Within rVV10, LiMn3S4F2 in P-3m1 (+2% uniaxial strain along [11-20]) is found to have a density of states within about 0.2 eV of the Fermi level of 0.382 states/eV per atom, a spin polarisation near the Fermi level of 64.07 %, a largest spin moment on one atom of 3.981 μB, an energy relative to the unstrained cell of 1.436 meV/atom and a uniaxial stress, positive in tension of 1.481 GPa.

Within BLYP, SrNiSnGe₂ in I4mm is found to have a density of states within about 0.2 eV of the Fermi level of 0.463 states/eV per atom.

MgCuP in P-62m was studied in TM, where its density of states within about 0.2 eV of the Fermi level equals 0.034 states/eV per atom.

V₃B₄ in Immm was studied in DFT-r2SCAN, where its density of states within about 0.2 eV of the Fermi level equals 0.383 states/eV per atom.

Within DFT-r2SCAN, TiNb₂Mo₃ in Cmm2 (+1.2% biaxial strain in the (100) plane) is found to have a density of states within about 0.2 eV of the Fermi level of 1.004 states/eV per atom, an energy relative to the unstrained cell of 5.043 meV/atom and a mean in-plane stress, positive in tension of 3.861 GPa.

Nb₂Ti₂CN₃ in Pm was studied in DFT-HSE06, where its density of states within about 0.2 eV of the Fermi level equals 0.452 states/eV per atom.

Hf2CN in Pmma (on the lattice of Nb2CN) was studied in HSEsol, where its density of states within about 0.2 eV of the Fermi level equals 0.261 states/eV per atom.

Ru₂SiP in P4/mmm was studied in HISS, where its density of states within about 0.2 eV of the Fermi level equals 0.308 states/eV per atom.

Zr₃Au₃Cu₂ in P-62m was studied in DFT-HSE06, where its density of states within about 0.2 eV of the Fermi level equals 0.767 states/eV per atom.

Ti₂NbV₂Fe in C2/m (-4.5% biaxial strain in the (100) plane, other dimensions held) was studied in DFT-PBEsol (remark: doubtful: the average over energy may be far from the value at the Fermi level itself, and can even change the other way), where its density of states within about 0.2 eV of the Fermi level equals 0.779 states/eV per atom.

Within DFT-PBEsol, HfAsN in P4/nmm is found to have a density of states within about 0.2 eV of the Fermi level of 0.108 states/eV per atom.

Within DFT-PBEsol, infinite-layer SrCuO₂ (-0.8% biaxial strain in the (001) plane) is found to have a density of states within about 0.2 eV of the Fermi level of 0.173 states/eV per atom, a mean Fermi velocity of 6.884 10⁵ m/s, an energy relative to the unstrained cell of 2.125 meV/atom and a mean in-plane stress, positive in tension of -3.067 GPa.

Si3C2Ge in I-4m2 (-1.5% biaxial strain in the (100) plane) was studied in GFN1-xTB (tight binding), where its density of states within about 0.2 eV of the Fermi level equals 0.077 states/eV per atom.

ZrV₂N in P4/nmm was studied in rSCAN, where its density of states within about 0.2 eV of the Fermi level equals 0.833 states/eV per atom.

Within DFT (LDA), In₄P₂NSb in P3m1 is found to have a density of states within about 0.2 eV of the Fermi level of 0.102 states/eV per atom.

TaRuAl in Imma was studied in r2SCAN+rVV10, where its density of states within about 0.2 eV of the Fermi level equals 1.012 states/eV per atom.

ZnGaAl in F-43m was studied in r2SCAN+rVV10, where its density of states within about 0.2 eV of the Fermi level equals 0.278 states/eV per atom and its mean Fermi velocity equals 11.89 10⁵ m/s.

MoPt3 in R-3m was studied in DFT (LDA), where its density of states within about 0.2 eV of the Fermi level equals 0.864 states/eV per atom and its mean Fermi velocity equals 5.098 10⁵ m/s.

NiAs-type PtSn was studied in LAK, where its density of states within about 0.2 eV of the Fermi level equals 0.351 states/eV per atom and its mean Fermi velocity equals 10.73 10⁵ m/s.

Within DFT-r2SCAN, Ca₂InGaP₂ in P4mm (at 3 GPa) is found to have a density of states within about 0.2 eV of the Fermi level of 0.236 states/eV per atom.

Within DFT-HSE06, SrCaCd₂Sn₂ in P3m1 is found to have a density of states within about 0.2 eV of the Fermi level of 0.065 states/eV per atom, a shear modulus (Hill average) of 31.71 GPa, a Young's modulus (Hill average) of 76.34 GPa, an elastic constant C11 of 93.69 GPa, an elastic constant C12 of 34.92 GPa and an elastic constant C13 of 20.79 GPa.

rutile MoO2 in P42/mnm was studied in LDA+U, where its density of states within about 0.2 eV of the Fermi level equals 0.911 states/eV per atom, its spin polarisation near the Fermi level equals 31.82 % and its largest spin moment on one atom equals 1.219 μB.

Within DFT-r2SCAN, Ag5Sn in C2 (-3% biaxial strain in the (100) plane, other dimensions held) is found to have a density of states within about 0.2 eV of the Fermi level of 0.262 states/eV per atom, an energy relative to the unstrained cell of 23.12 meV/atom and a mean in-plane stress, positive in tension of -7.402 GPa.

Within DFT-HSE06, Y₃GeTe₂ in P-3m1 is found to have a density of states within about 0.2 eV of the Fermi level of 0.298 states/eV per atom.

Within DFT (LDA), Sc₃Bi₂S in Immm is found to have a density of states within about 0.2 eV of the Fermi level of 0.412 states/eV per atom.

Pd₃Hg in I4/mmm was studied in r2SCAN-L, where its density of states within about 0.2 eV of the Fermi level equals 0.787 states/eV per atom and its mean Fermi velocity equals 3.064 10⁵ m/s.

Within HISS, PtLiZn in I4mm is found to have a density of states within about 0.2 eV of the Fermi level of 0.182 states/eV per atom and a mean Fermi velocity of 10.37 10⁵ m/s.

Within DFT-r2SCAN, FePdCu2 in P4mm is found to have a density of states within about 0.2 eV of the Fermi level of 0.490 states/eV per atom, a mean Fermi velocity of 5.071 10⁵ m/s, a spin polarisation near the Fermi level of -45.42 % and a largest spin moment on one atom of 3.180 μB.

SnSiC in Imm2 (on the lattice of GeSiC) was studied in DFT-PBEsol, where its density of states within about 0.2 eV of the Fermi level equals 0.171 states/eV per atom.

Zr₄SnC₂Se in P-6m2 was studied in TPSS, where its density of states within about 0.2 eV of the Fermi level equals 0.366 states/eV per atom.

Within rev-vdW-DF2, VWCN in P3m1 is found to have a density of states within about 0.2 eV of the Fermi level of 0.219 states/eV per atom and a mean Fermi velocity of 2.682 10⁵ m/s.

Within DFT-PBEsol, Ag₄CuIn in P3m1 is found to have a density of states within about 0.2 eV of the Fermi level of 0.268 states/eV per atom, a Drude plasma energy (mean over directions) of 7.309 eV, a Drude plasma energy (in the basal plane) of 7.209 eV, a Drude plasma energy (along c) of 7.506 eV, a resistivity times mean free path, ρλ (mean over directions) of 10.69 10⁻¹⁶ Ω m² and a resistivity times mean free path, ρλ (in the basal plane) of 10.30 10⁻¹⁶ Ω m².